Computed values

When a neutral Al-site vacancy (V_Al) in tetragonal Ca2LaAlN in #123 (30-site supercell) is calculated with DFT-PBEsol, the density of states within about 0.4 eV of the Fermi level is 0.636 states/eV per atom.